Computed values

When MnPd4 [P-1] (uniaxial strain ε = +0.5% along [010]) is calculated with DFT (PBEsol), the theoretical band-gap energy is 0.00 eV.
We ran HSE06 hybrid DFT on Al2As3Ga [P3m1] ((0001)-plane biaxial strain: +1.2%) and found that its theoretical band-gap energy is 1.85 eV.
When Al2CoPd6 [Fmmm] is calculated with HSE12 (remark: not the ground state), the theoretical band-gap energy is 0.00 eV.
When In2S2Te [R3m] (uniaxial strain ε = -1.5% along [0001]) is calculated with r2SCAN+D3(BJ), the theoretical band-gap energy is 0.00 eV.
We ran DFT (PBEsol) on Be2Mg5Se3Te4 [R3m] and found that its theoretical band-gap energy is 1.58 eV.
When SSe3Sn5Te [I4mm] (pressure: 1 GPa) is calculated with SCAN (remark: doubtful: the gap is so narrow that the bands may be crossed or inverted), the theoretical band-gap energy is 0.06 eV.
When AsPd5V [P4/mmm] is calculated with r2SCAN meta-GGA, the theoretical band-gap energy is 0.00 eV.
When Ba3WO6 (tribarium tungstate) [Fm-3m] is calculated with HSE06 hybrid DFT, the theoretical band-gap energy is 4.10 eV.